rVV10 gives SnAs4Se7 (space group P-3m1, #164) a lowest optical phonon at the zone centre (negative if imaginary) of -41.28 cm⁻¹. r2SCAN predicts that MgHgZn3S5 (space group R3m, #160) has a lattice constant a of 3.909 Å, a lattice constant c of 48.44 Å, a density of 4.518 g/cm³ and a mean distance to the nearest neighbour of 2.365 Å.